Computed values

HSE06+D3(BJ) gives alpha-Bi2SeO5 [Aem2] a heat of formation of -1.12 eV atom⁻¹. Experimentally, it has a formation enthalpy of -959.49 kJ/mol (298.15 K, solution reaction calorimetry).
PBEsol+D3 predicts that tetragonal CaZn2SSe2 [I-4m2] has a heat of formation of -0.97 eV atom⁻¹.
r2SCAN gives NbWS4 [C2/m] (remark: doubtful: it includes the strain energy of another functional's geometry) a heat of formation of -0.90 eV atom⁻¹.
HSE06 gives tetragonal NiCo2Ga3 [P4/mmm] a heat of formation of -0.18 eV atom⁻¹.
BLYP gives tetragonal CaYPt2 [P4/mmm] (remark: doubtful: it includes the strain energy of another functional's geometry) a heat of formation of -1.31 eV atom⁻¹.
RPA@r²SCAN gives GaAl2BP4 [P3m1] a heat of formation of -0.46 eV atom⁻¹.
optB88-vdW predicts that hexagonal ZrMo2C [P63/mmc] (remark: doubtful: it includes the strain energy of another functional's geometry) has a heat of formation of -0.05 eV atom⁻¹.
r2SCAN predicts that hexagonal HfSiO4 [P63mc] (remark: doubtful: two programs disagree under PBEsol) has a heat of formation of -3.31 eV atom⁻¹. Measurements on HfSiO4 (hafnon (zircon structure), I41/amd) find a formation enthalpy of -2050.6 kJ/mol (298 K, drop solution calorimetry).
r2SCAN gives tetragonal Au2CdSiTe4 [I-42m] a heat of formation of -0.15 eV atom⁻¹.
PBEsol gives monoclinic Sr2Ti2SnO8 [C2/m] a heat of formation of -2.84 eV atom⁻¹.
HSE06 gives Pb3SSe2 [C2/c] a heat of formation of -0.59 eV atom⁻¹.
r²SCAN+SOC gives orthorhombic LuAu4In [Cmmm] a heat of formation of -0.57 eV atom⁻¹.
PBEsol gives rhombohedral Li4CaSb2 [R-3m] a heat of formation of -0.77 eV atom⁻¹.
LDA gives orthorhombic Hg3ZnSe2Te2 [Pmm2] (remark: doubtful: it includes the strain energy of another functional's geometry) a heat of formation of -0.23 eV atom⁻¹.
r²SCAN+rVV10 predicts that monoclinic IrMnTe4 [P2/m] has a heat of formation of -0.34 eV atom⁻¹.
RPA@r²SCAN gives Ti4Si2CN [P-3m1] (remark: doubtful: it includes the strain energy of another functional's geometry) a heat of formation of -0.99 eV atom⁻¹.
LDA gives orthorhombic Ge4Se2STe [Cmmm] a heat of formation of -0.22 eV atom⁻¹.
PBEsol predicts that trigonal GaAl3AsSb3 [P3m1] has a heat of formation of -0.13 eV atom⁻¹.
r2SCAN gives tetragonal AgIn2AsS2 [I-4m2] a heat of formation of -0.49 eV atom⁻¹.
SevenNet-l3i5 (machine-learned potential) gives tetragonal CePdGa6 [P4/mmm] a heat of formation of -0.48 eV atom⁻¹.
SevenNet-0 (machine-learned potential) gives tetragonal Y3Zn2Ga [P4/mmm] a heat of formation of -0.47 eV atom⁻¹.
optB88-vdW gives L12 AlCu3 [Pm-3m] a heat of formation of -0.19 eV atom⁻¹. As measured, AlCu3 (phase not stated) has a formation enthalpy of -16.8 kcal/mol (298 K).
PET-MAD-S 1.6 (machine-learned potential) predicts that trigonal In6As5Sb [P3m1] has a heat of formation of -0.34 eV atom⁻¹.
HSE06 gives LuAgOSe [P4/nmm] a heat of formation of -2.03 eV atom⁻¹.
PBEsol predicts that trigonal Ca2GeSe3 [P-3m1] has a heat of formation of -1.40 eV atom⁻¹.
HSE06 gives Cu3Pd [R-3m] a heat of formation of -0.07 eV atom⁻¹.
r2SCAN predicts that tetragonal CaZnSi2N4 [I-4] has a heat of formation of -1.12 eV atom⁻¹.
PBEsol predicts that cubic V4Co4Si3Ge [P-43m] has a heat of formation of -0.57 eV atom⁻¹.
r²SCAN+D3(BJ) predicts that monoclinic Sb4O4SeS [Pm] has a heat of formation of -0.94 eV atom⁻¹.
r²SCAN+SOC predicts that monoclinic Rb2ThSnS4 [P2/m] has a heat of formation of -1.58 eV atom⁻¹.
LDA gives rhombohedral SrSnF6 [R-3m] a heat of formation of -3.28 eV atom⁻¹.
r2SCAN predicts that orthorhombic YAlC [Cmcm] has a heat of formation of -0.56 eV atom⁻¹.